DFT results

compound  system  method  remark  core-level O 1s binding-energy shift (relative to its element's mean in the defect-free film) [eV]
amorphous InGaZnO4 (cooled at 3 K/ps)  O atom (of a hydroxyl; neighbours Zn at 1.94 Å (which has 4 O), In at 2.11 Å (5 O); H at 0.990 Å; 0.99 Å from the defect) at interstitial H (charge +1; as a hydroxyl; nearest metals Zn at 2.5 Å, In at 2.6 Å, Ga at 2.9 Å, Zn at 2.9 Å and Zn at 3.1 Å)  HSE06 ΔSCF on r2SCAN geometries  a learned potential made the glass; includes a lasting rearrangement of the glass; without the cell's charged background, about 0.2 eV higher per unit of positive charge  0.98